* MgO (space group Fm-3m), vacancy of Mg next to a vacancy of O, charge +1, spin 1/2, about C4v symmetry, nucleus: Mg with 6 O at 2.00 to 2.24 Å, 2.24 Å from the atom with the most spin: PBEsol on HSE06 geometries (remark: the isotropic part lacks core polarization) isotropic part of the ²⁵Mg hyperfine tensor 2.91 MHz, dipolar hyperfine constant b(²⁵Mg) with A∥ = a + 2b -0.49 MHz
* alpha-quartz SiO2 (space group P3221), Mg on Si's site next to a vacancy of O, charge -1, spin 1/2, about C1 symmetry, nucleus: Mg with 3 O at 1.82 to 1.85 Å, part of the defect, 3.22 Å from the atom with the most spin: PBEsol on HSE06 geometries (remark: the isotropic part lacks core polarization) isotropic part of the ²⁵Mg hyperfine tensor -3.90 MHz, dipolar hyperfine constant b(²⁵Mg) with A∥ = a + 2b -0.76 MHz